{"compound": "4H-SiC", "system": "complex formed by a F interstitial defect and a missing Si atom, on the hexagonal site of Si, net spin 0 μB at charge +1 and 1 μB at charge 0", "method": "HSE", "remark": "the same atoms are lower as another defect; the spin is unsure; such values missed their lab check", "full width at half maximum of the emission band at 0 K for electron capture at charge +1 [eV]": 0.37}